First-principles data

Pd2Ag5Ga (space group Pbam) | DFT-r2SCAN | spectral reflectance R(λ) at 450 nm: 53 % | spectral reflectance R(λ) at 550 nm: 63 % | spectral reflectance R(λ) at 633 nm: 75 % | spectral reflectance R(λ) at 650 nm: 77 %
Cu2TiS4 (space group Imma) | DFT-r2SCAN | spectral reflectance R(λ) at 450 nm: 32 % | spectral reflectance R(λ) at 550 nm: 43 % | spectral reflectance R(λ) at 633 nm: 47 % | spectral reflectance R(λ) at 650 nm: 46 %
Cs2TlF6 (space group Fm-3m) | DFT-r2SCAN | spectral reflectance R(λ) at 450 nm: 3 % | spectral reflectance R(λ) at 550 nm: 30 % | spectral reflectance R(λ) at 633 nm: 13 % | spectral reflectance R(λ) at 650 nm: 11 %
L12 AgAu3 (space group Pm-3m) | DFT-r2SCAN | spectral reflectance R(λ) at 450 nm: 39 % | spectral reflectance R(λ) at 550 nm: 73 % | spectral reflectance R(λ) at 633 nm: 93 % | spectral reflectance R(λ) at 650 nm: 93 %
PaBe13 (space group Fm-3c) | DFT-r2SCAN | spectral reflectance R(λ) at 450 nm: 53 % | spectral reflectance R(λ) at 550 nm: 52 % | spectral reflectance R(λ) at 633 nm: 50 % | spectral reflectance R(λ) at 650 nm: 50 %
Sc4PtCu3 (space group R-3m) | DFT-r2SCAN | spectral reflectance R(λ) at 450 nm: 26 % | spectral reflectance R(λ) at 550 nm: 40 % | spectral reflectance R(λ) at 633 nm: 54 % | spectral reflectance R(λ) at 650 nm: 56 %
TiCuSb (space group I4/mmm) | DFT-r2SCAN | spectral reflectance R(λ) at 450 nm: 44 % | spectral reflectance R(λ) at 550 nm: 45 % | spectral reflectance R(λ) at 633 nm: 47 % | spectral reflectance R(λ) at 650 nm: 47 %
ZrTa4Ru5 (space group P4/mmm) | DFT-r2SCAN | spectral reflectance R(λ) at 450 nm: 54 % | spectral reflectance R(λ) at 550 nm: 51 % | spectral reflectance R(λ) at 633 nm: 50 % | spectral reflectance R(λ) at 650 nm: 50 %
ScAuGe (space group Pnma) | DFT-r2SCAN | spectral reflectance R(λ) at 450 nm: 53 % | spectral reflectance R(λ) at 550 nm: 55 % | spectral reflectance R(λ) at 633 nm: 55 % | spectral reflectance R(λ) at 650 nm: 55 %
Ni2Pt3Cu (space group P4/mmm) | DFT-r2SCAN | spectral reflectance R(λ) at 450 nm: 63 % | spectral reflectance R(λ) at 550 nm: 66 % | spectral reflectance R(λ) at 633 nm: 71 % | spectral reflectance R(λ) at 650 nm: 71 %
LaNi2ZnAl4 (space group Immm) | DFT-r2SCAN | spectral reflectance R(λ) at 450 nm: 53 % | spectral reflectance R(λ) at 550 nm: 51 % | spectral reflectance R(λ) at 633 nm: 50 % | spectral reflectance R(λ) at 650 nm: 51 %
PrMgNi4 (space group F-43m) | DFT-r2SCAN | spectral reflectance R(λ) at 450 nm: 47 % | spectral reflectance R(λ) at 550 nm: 55 % | spectral reflectance R(λ) at 633 nm: 65 % | spectral reflectance R(λ) at 650 nm: 66 %
Y3Zr3Rh9Si2 (space group P-62m) | DFT-r2SCAN | spectral reflectance R(λ) at 450 nm: 45 % | spectral reflectance R(λ) at 550 nm: 49 % | spectral reflectance R(λ) at 633 nm: 55 % | spectral reflectance R(λ) at 650 nm: 56 %
SrCa3Sn12 (space group P4/mmm) | DFT-r2SCAN | spectral reflectance R(λ) at 450 nm: 80 % | spectral reflectance R(λ) at 550 nm: 85 % | spectral reflectance R(λ) at 633 nm: 84 % | spectral reflectance R(λ) at 650 nm: 83 %
BaNiZnGa2 (space group P4/mmm) | DFT-r2SCAN | spectral reflectance R(λ) at 450 nm: 56 % | spectral reflectance R(λ) at 550 nm: 60 % | spectral reflectance R(λ) at 633 nm: 58 % | spectral reflectance R(λ) at 650 nm: 57 %
SrLaNi8B2 (space group P6/mmm) | DFT-r2SCAN | spectral reflectance R(λ) at 450 nm: 51 % | spectral reflectance R(λ) at 550 nm: 60 % | spectral reflectance R(λ) at 633 nm: 57 % | spectral reflectance R(λ) at 650 nm: 56 %
Sb3Te2S (space group P-3m1) | r2SCAN+rVV10 | spectral reflectance R(λ) at 450 nm: 66 % | spectral reflectance R(λ) at 550 nm: 62 % | spectral reflectance R(λ) at 633 nm: 60 % | spectral reflectance R(λ) at 650 nm: 59 %
Y2Ir3CuGa4 (space group P-4m2) | DFT-r2SCAN | spectral reflectance R(λ) at 450 nm: 54 % | spectral reflectance R(λ) at 550 nm: 49 % | spectral reflectance R(λ) at 633 nm: 59 % | spectral reflectance R(λ) at 650 nm: 60 %
La2MgIr2 (space group P4/mbm) | DFT-r2SCAN | spectral reflectance R(λ) at 450 nm: 56 % | spectral reflectance R(λ) at 550 nm: 57 % | spectral reflectance R(λ) at 633 nm: 58 % | spectral reflectance R(λ) at 650 nm: 59 %
Pt3AuB (space group R-3m) | DFT-r2SCAN | spectral reflectance R(λ) at 450 nm: 46 % | spectral reflectance R(λ) at 550 nm: 54 % | spectral reflectance R(λ) at 633 nm: 60 % | spectral reflectance R(λ) at 650 nm: 62 %
ScZnAl (space group P-6m2) | DFT-r2SCAN | spectral reflectance R(λ) at 450 nm: 39 % | spectral reflectance R(λ) at 550 nm: 47 % | spectral reflectance R(λ) at 633 nm: 51 % | spectral reflectance R(λ) at 650 nm: 52 %
ThCr2Si2-type BaPd2As2 (space group I4/mmm) | DFT-r2SCAN | spectral reflectance R(λ) at 450 nm: 42 % | spectral reflectance R(λ) at 550 nm: 51 % | spectral reflectance R(λ) at 633 nm: 55 % | spectral reflectance R(λ) at 650 nm: 55 %
CaLaGa2 (space group Fm-3m) | DFT-r2SCAN | spectral reflectance R(λ) at 450 nm: 70 % | spectral reflectance R(λ) at 550 nm: 68 % | spectral reflectance R(λ) at 633 nm: 59 % | spectral reflectance R(λ) at 650 nm: 58 %
Cs3Ca4F12 (space group Im-3m) | DFT-r2SCAN | spectral reflectance R(λ) at 450 nm: 3 % | spectral reflectance R(λ) at 550 nm: 3 % | spectral reflectance R(λ) at 633 nm: 3 % | spectral reflectance R(λ) at 650 nm: 3 %
Ag6Zn2Al3 (space group R-3m) | DFT-r2SCAN | spectral reflectance R(λ) at 450 nm: 77 % | spectral reflectance R(λ) at 550 nm: 81 % | spectral reflectance R(λ) at 633 nm: 81 % | spectral reflectance R(λ) at 650 nm: 81 %
LiCeCu2P2 (space group P-3m1) | DFT-r2SCAN | spectral reflectance R(λ) at 450 nm: 40 % | spectral reflectance R(λ) at 550 nm: 45 % | spectral reflectance R(λ) at 633 nm: 47 % | spectral reflectance R(λ) at 650 nm: 47 %
ScWSi (space group Pnma) | DFT-r2SCAN | spectral reflectance R(λ) at 450 nm: 48 % | spectral reflectance R(λ) at 550 nm: 51 % | spectral reflectance R(λ) at 633 nm: 49 % | spectral reflectance R(λ) at 650 nm: 49 %
Zr2Ni2Cu (space group Immm) | DFT-r2SCAN | spectral reflectance R(λ) at 450 nm: 55 % | spectral reflectance R(λ) at 550 nm: 56 % | spectral reflectance R(λ) at 633 nm: 57 % | spectral reflectance R(λ) at 650 nm: 58 %
Hf3TiC4 (space group Pm-3m) | DFT-r2SCAN | spectral reflectance R(λ) at 450 nm: 44 % | spectral reflectance R(λ) at 550 nm: 44 % | spectral reflectance R(λ) at 633 nm: 45 % | spectral reflectance R(λ) at 650 nm: 46 %
Pt9AuSn2 (space group P4/mmm) | DFT-r2SCAN | spectral reflectance R(λ) at 450 nm: 56 % | spectral reflectance R(λ) at 550 nm: 65 % | spectral reflectance R(λ) at 633 nm: 67 % | spectral reflectance R(λ) at 650 nm: 67 %
YZnGa3 (space group C2) | DFT-r2SCAN | spectral reflectance R(λ) at 450 nm: 59 % | spectral reflectance R(λ) at 550 nm: 59 % | spectral reflectance R(λ) at 633 nm: 61 % | spectral reflectance R(λ) at 650 nm: 61 %
PdInGa3 (space group P21/m) | DFT-r2SCAN | spectral reflectance R(λ) at 450 nm: 76 % | spectral reflectance R(λ) at 550 nm: 76 % | spectral reflectance R(λ) at 633 nm: 74 % | spectral reflectance R(λ) at 650 nm: 74 %